First-principles data

Within r2SCAN+rVV10, Sr3Ge2O7 (space group I4/mmm, no. 139) is found to have a formation energy from the elements of -2.66 eV/atom.
Within DFT-r2SCAN, CuLaBaTe3 (space group Cmcm, no. 63) is found to have a γ_min for Γ-point modes with ω > 50 cm⁻¹ of 0.67, a Grüneisen constant of the highest-wavenumber vibration at the Brillouin zone centre of 0.95, a dω/dP of the highest-frequency Γ-point mode of 4.09 cm⁻¹ per GPa, an ω_max(Γ) without LO-TO splitting of 151 cm⁻¹, a pressure shift rate dν/dP of the highest-wavenumber Raman band of 4.16 cm⁻¹ per GPa and a bulk modulus under hydrostatic pressure of 35 GPa.